| compound | symmetry | theory | electron-phonon resistivity at 300 K [μΩ·cm] |
|---|---|---|---|
| Li4Mg2GaAl | Cmm2, no. 35 | r²SCAN | 9.2 |